Calculated properties

| formula | system | theory | remark | ground-state QTAIM charge of O [e] | Bader charge of O with the core hole (hole charge included) [e] | Bader electron gain ΔN of the adsorbate in response to core ionization (overestimates the transferred charge) | range of initial-state O 1s core-level shifts among like atoms (max − min) [eV] |
|---|---|---|---|---|---|---|---|
| amorphous HfO2 surface with OH at an areal density of 6.7 nm⁻² | O atom (in a molecule with no bond to the surface; bonded to C; one of 6 alike) of intact adsorbed Mo(CO)6, coverage 0.84 per nm² | r2SCAN on r2SCAN+rVV10 geometries | one small patch, and a learned potential made the glass | -1.17 | -0.71 | 0.05 | 0.20 |